First-principles data

Formula; Case; Theory; Remark; Activation energy of non-dissociative desorption at 250 °C (Arrhenius) [eV]; Common logarithm of k_des in s⁻¹ for the molecularly adsorbed species leaving intact at 150 °C; Common logarithm of k_des in s⁻¹ for the molecularly adsorbed species leaving intact at 250 °C; Common logarithm of k_des in s⁻¹ for the molecularly adsorbed species leaving intact at 350 °C
a-SiO2 with a surface OH coverage of 4.1 per nm²; "(cyclopentadienyl)tris(dimethylamido)hafnium adsorbed on a full inhibitor layer of benzotriazole (bound by benzotriazole + OH* → C6H4N3* + H2O; 2.1 per nm²), 1.45 nm² supercell"; transition-state theory on rev-vdW-DF2//r2SCAN+rVV10; "not checked against measurements; one patch of a glass that a learned potential made; the slab has a lower form; with estimated vibrations"; 0.79; 9.6; 11.5; 12.7